First-principles data

1. gaseous Te(NEt2)(OH), name: (diethylamido)(hydroxo)tellurium: B2GP-PLYP-D3(BJ)//ωB97X-D3(BJ) (remark: not checked against measurements) VIE 7.94 eV, AEA 0.64 eV, anion vertical electron detachment energy (VEDE) 1.96 eV
2. gaseous NbO(OH)(OiPr)2, name: hydroxodiisopropoxooxoniobium: r²SCAN-D4//ωB97X-D3(BJ) (remark: not checked against measurements) VIE 9.23 eV, adiabatic ionization energy (AIE) 9.01 eV, AEA -0.04 eV, anion vertical electron detachment energy (VEDE) 0.91 eV
3. gaseous Se(NHMe)(NEtMe), name: (ethylmethylamido)(methylamido)selenium: CCSD(T)//ωB97X-D3(BJ) (remark: not checked against measurements) VIE 8.28 eV
4. gaseous MoEtCl4, name: tetrachloro(ethyl)molybdenum: CCSD(T)//ωB97X-D3(BJ) (remark: not checked against measurements) VIE 8.64 eV, AIE (cation rearranges) 7.97 eV, vertical electron affinity 3.17 eV, AEA 3.63 eV, anion vertical electron detachment energy (VEDE) 3.80 eV
5. gaseous V(O)Et3, name: triethyloxovanadium: ωB97M-V//ωB97X-D3(BJ) (remark: not checked against measurements) VIE 9.35 eV, AIE (cation rearranges) 6.22 eV, vertical electron affinity 0.92 eV, AEA 1.59 eV, anion vertical electron detachment energy (VEDE) 2.02 eV
6. gaseous W(CO)5(SMe2), name: pentacarbonyl(dimethyl sulfide)tungsten: r²SCAN-D4//ωB97X-D3(BJ) (remark: not checked against measurements) VIE 7.73 eV, adiabatic ionization energy (AIE) 7.64 eV, vertical electron affinity 0.49 eV, adiabatic electron affinity (AEA) with the anion as a loose complex of fragments 1.01 eV, anion VDE (anion is a weakly bound complex of fragments) 2.59 eV
7. gaseous Cu(OH)(iPr-amd), name: (N,N'-diisopropylacetamidinato)(hydroxo)copper: ωB97M-V//ωB97X-D3(BJ) (remark: not checked against measurements) VIE 7.53 eV, adiabatic ionization energy (AIE) 7.30 eV, vertical detachment energy of the isomerized anion 3.04 eV
8. gaseous AsCl2(OiPr), name: dichloro(isopropoxy)arsine: CCSD(T)//ωB97X-D3(BJ) (remark: not checked against measurements) VIE 10.54 eV, AEA 1.28 eV, anion vertical electron detachment energy (VEDE) 3.42 eV
9. gaseous MoCl5(py), name: pentachloro(pyridine)molybdenum: PBE0-D3(BJ)//ωB97X-D3(BJ) (remark: not checked against measurements) VIE 8.51 eV, adiabatic ionization energy (AIE) 8.39 eV, vertical electron affinity 3.42 eV, AEA 3.71 eV, anion vertical electron detachment energy (VEDE) 3.86 eV
10. gaseous NiCl2(tmeda), name: dichloro(tetramethylethylenediamine)nickel: r²SCAN-D4//ωB97X-D3(BJ) (remark: not checked against measurements) VIE 7.91 eV, vertical electron affinity 0.55 eV, adiabatic electron affinity (AEA) for forming the rearranged anion 0.85 eV, vertical detachment energy of the isomerized anion 2.00 eV
11. gaseous GeH(NMe2)2, name: bis(dimethylamido)hydridogermanium: CCSD(T)//ωB97X-D3(BJ) (remark: not checked against measurements) VIE 6.55 eV, adiabatic ionization energy (AIE) 5.76 eV, vertical electron affinity 0.80 eV, AEA 1.68 eV, anion vertical electron detachment energy (VEDE) 2.66 eV
12. gaseous ScCl2(NMe2), name: dichloro(dimethylamido)scandium: ωB97M-V//ωB97X-D3(BJ) (remark: not checked against measurements) VIE 8.86 eV, adiabatic ionization energy (AIE) 8.24 eV, vertical electron affinity 0.84 eV, AEA 1.13 eV, anion vertical electron detachment energy (VEDE) 1.32 eV
13. gaseous BMe3(PMe3), name: trimethyl(trimethylphosphine)boron: ωB97M-V//ωB97X-D3(BJ) (remark: not checked against measurements) VIE 8.99 eV, adiabatic ionization energy (AIE) 8.13 eV
14. gaseous Co(CO)(NO)(py), name: carbonyl(nitrosyl)(pyridine)cobalt: PBE0-D3(BJ)//ωB97X-D3(BJ) (remark: not checked against measurements) VIE 6.51 eV, adiabatic ionization energy (AIE) 6.32 eV, vertical electron affinity 0.74 eV, AEA 1.07 eV, anion vertical electron detachment energy (VEDE) 1.25 eV
15. gaseous BBr3(NHMe2), name: tribromo(dimethylamine)boron: r²SCAN-D4//ωB97X-D3(BJ) (remark: not checked against measurements) VIE 8.86 eV, adiabatic ionization energy (AIE) 8.74 eV, adiabatic electron affinity (AEA) with the anion as a loose complex of fragments 0.71 eV, anion VDE (anion is a weakly bound complex of fragments) 3.14 eV
16. gaseous SnF(hmds), name: (bis(trimethylsilyl)amido)fluorotin: B2GP-PLYP-D3(BJ)//ωB97X-D3(BJ) (remark: not checked against measurements) VIE 8.90 eV, adiabatic ionization energy (AIE) 8.12 eV, vertical electron affinity 0.63 eV, AEA 1.00 eV, anion vertical electron detachment energy (VEDE) 1.37 eV
17. gaseous VCl3(OSiMe3), name: trichloro(trimethylsiloxo)vanadium: ωB97M-V//ωB97X-D3(BJ) (remark: not checked against measurements; far from the other functionals) VIE 9.02 eV, anion vertical electron detachment energy (VEDE) 4.23 eV
18. gaseous Mn(NH2)(CO)3, name: amidotricarbonylmanganese: r²SCAN-D4//ωB97X-D3(BJ) (remark: not checked against measurements) VIE 8.47 eV, vertical electron affinity 1.40 eV
19. gaseous MoCpCl(CO), name: carbonylchloro(cyclopentadienyl)molybdenum: CCSD(T)//ωB97X-D3(BJ) (remark: not checked against measurements) VIE 7.34 eV, AEA 1.63 eV, anion vertical electron detachment energy (VEDE) 1.98 eV
20. gaseous La(OEt)3, name: triethoxolanthanum: r²SCAN-D4//ωB97X-D3(BJ) (remark: not checked against measurements) VIE 7.95 eV, adiabatic ionization energy (AIE) 7.79 eV, vertical electron affinity 0.43 eV, AEA 0.51 eV, anion vertical electron detachment energy (VEDE) 0.61 eV
21. gaseous Pt(NH2)(acac), name: (acetylacetonato)(amido)platinum: PBE0-D3(BJ)//ωB97X-D3(BJ) (remark: not checked against measurements) VIE 7.74 eV, adiabatic ionization energy (AIE) 7.40 eV, vertical electron affinity 0.29 eV, AEA 0.96 eV, anion vertical electron detachment energy (VEDE) 1.94 eV
22. gaseous CoF(iPr-amd), name: (N,N'-diisopropylacetamidinato)fluorocobalt: PBE0-D3(BJ)//ωB97X-D3(BJ) (remark: not checked against measurements; not a one-electron transition, so may not be a spectrum's first strong band) VIE 7.57 eV
23. gaseous SeCl(NEt2), name: chloro(diethylamido)selenium: B2GP-PLYP-D3(BJ)//ωB97X-D3(BJ) (remark: not checked against measurements) VIE 8.49 eV, adiabatic electron affinity (AEA) with the anion as a loose complex of fragments 1.76 eV, anion VDE (anion is a weakly bound complex of fragments) 4.20 eV
24. gaseous Ti(NMe2)3(SMe), name: tris(dimethylamido)(methanethiolato)titanium: r²SCAN-D4//ωB97X-D3(BJ) (remark: not checked against measurements) VIE 7.14 eV, adiabatic ionization energy (AIE) 6.80 eV, AEA 0.49 eV, anion vertical electron detachment energy (VEDE) 0.92 eV
25. gaseous LaH(OEt)2, name: diethoxohydridolanthanum: B2GP-PLYP-D3(BJ)//ωB97X-D3(BJ) (remark: not checked against measurements) VIE 8.01 eV, AIE (cation rearranges) 6.70 eV, vertical electron affinity 0.46 eV, AEA 0.53 eV, anion vertical electron detachment energy (VEDE) 0.63 eV
26. gaseous Fe(CO)5, name: pentacarbonyliron: CCSD(T)//ωB97X-D3(BJ) (remark: not checked against measurements) VIE 8.61 eV
27. gaseous VEt4, name: tetraethylvanadium: r²SCAN-D4//ωB97X-D3(BJ) (remark: not checked against measurements) VIE 6.47 eV, AIE (cation rearranges) 5.80 eV, vertical electron affinity 0.72 eV, AEA 1.18 eV, anion vertical electron detachment energy (VEDE) 1.49 eV
28. gaseous WF4Cl2, name: dichlorotetrafluorotungsten: CCSD(T)//ωB97X-D3(BJ) (remark: not checked against measurements) VIE 12.53 eV, adiabatic ionization energy (AIE) 11.27 eV, vertical electron affinity 3.43 eV, AEA 3.74 eV, anion vertical electron detachment energy (VEDE) 4.06 eV
29. gaseous NbCl5(SMe2), name: pentachloro(dimethyl sulfide)niobium: ωB97M-V//ωB97X-D3(BJ) (remark: not checked against measurements) VIE 9.92 eV, vertical electron affinity 2.75 eV, AEA 3.18 eV, anion vertical electron detachment energy (VEDE) 3.42 eV
30. gaseous YCp2H, name: bis(cyclopentadienyl)hydridoyttrium: PBE0-D3(BJ)//ωB97X-D3(BJ) (remark: not checked against measurements) VIE 8.13 eV, AIE (cation rearranges) 6.78 eV, AEA 0.34 eV, anion vertical electron detachment energy (VEDE) 0.43 eV
31. gaseous WCl5(NHtBu), name: (tert-butylamido)pentachlorotungsten: r²SCAN-D4//ωB97X-D3(BJ) (remark: not checked against measurements) VIE 9.26 eV, vertical electron affinity 3.17 eV, AEA 3.44 eV, anion vertical electron detachment energy (VEDE) 3.55 eV
32. gaseous TeCl(OSiMe3), name: chloro(trimethylsiloxo)tellurium: PBE0-D3(BJ)//ωB97X-D3(BJ) (remark: not checked against measurements) VIE 8.14 eV, adiabatic ionization energy (AIE) 7.83 eV, vertical electron affinity 0.51 eV, AEA 2.16 eV, anion vertical electron detachment energy (VEDE) 3.36 eV